Compound & Space group & Case & Functional & Remark & Zero-field splitting D (spin-spin part only) [MHz] & Size of the zero-field splitting E (spin-spin part only) [MHz] \\
\hline
4H-silicon carbide & P6$_{3}$mc & vacancy on the silicon sublattice adjacent to a vacancy on the carbon sublattice, 4H polytype, charge +1, spin 3/2, on the hexagonal site of C and the hexagonal site of Si, about C3v symmetry & DD-PBE0 on HSE06 geometries & such values missed their lab check; a state with opposed spins is lower; not HSE06's ground state; not corrected for spin contamination & 1378 & 0.00 \\
C & Fd-3m & O on C's site next to a vacancy of C, charge 0, spin 1, about C3v symmetry & HSE06 & such values missed their lab check; not corrected for spin contamination & 3465 & 0.00 \\
alpha-Al2O3 & R-3c & Zn on Al's site, charge +1, spin 1, about C3 symmetry & PBEsol on HSE06 geometries & such values missed their lab check; not corrected for spin contamination & -241 & 0.00 \\
quartz (silica) & P3$_{2}$21 & nitrogen substituting for oxygen adjacent to magnesium substituting for silicon, charge -1, spin 1, about C1 symmetry & r2SCAN on HSE06 geometries & such values missed their lab check; not corrected for spin contamination; values under 150 MHz may be the supercell's & 50004 & 19 \\
silicon & - & lattice vacancy adjacent to substitutional aluminum, charge -1, spin 1, about D3d symmetry & PBEsol on HSE06 geometries & such values missed their lab check; the ground state is unsure; not corrected for spin contamination; values under 150 MHz may be the supercell's & 124 & 0.00 \\